Simulation summary

Crystal & Method & Energy from the start [eV] \\
\hline
Si: the Si(001) surface with 1 Br, 1 P and 1 Si added, structure 8aa7e8 & PBEsol & -1.07 \\